Computed values

Task: estimate the r2SCAN+rVV10 result for a polar o-phase (Pca21) HfO<sub>2</sub> (001) film with 6 layers of metal ions and vacuum on both sides (polar axis c, 1×2 cell, with 2 × (OH⁻ added on the positive face and H⁺ added on the negative face), doped with 2 Sm for Hf and 1 O vacancy per 52 Å² cell, dopants in the middle layers) (remark: not checked against measurements; the doped film is only metastable).
Answer: ⟨ECoN⟩ of Sm 5.9, average bond length around samarium 2.301 Å, mean QTAIM charge of Sm 2.12 e, minimum distance between samarium atoms 3.48 Å, minimum distance r<sub>min</sub> from Sm to the O vacancy site 1.86 Å and average change in bond vectors far from the dopants 0.15 Å